Compound, Space group, Functional, Remark, Atomic volume [Å^3/atom]
Ni2SnO4, Fd-3m, DFT-r2SCAN, not the ground state, 11.1